First-principles data

[r²SCAN+rVV10] GeSb2S7 (P-1, No. 2): E_form = -0.24 eV/atom